crystal	symmetry	case	theory	remark	formation energy from the elements [eV/atom]
TlInSn2Bi2	Cm, No. 8	-	HSE06	doubtful: it includes the strain energy of another functional's geometry	0.11
ordered TiS0.8Se1.2	Cm, No. 8	ordered, space group Cm, 50% unlike pairs	r2SCAN+D3(BJ)	-	-1.41
Sn2Cd3S3Se2	Imm2, No. 44	-	HSE06	-	-0.44
InAl5SbAs5	P3m1, No. 156	-	HSE06	doubtful: it includes the strain energy of another functional's geometry	-0.51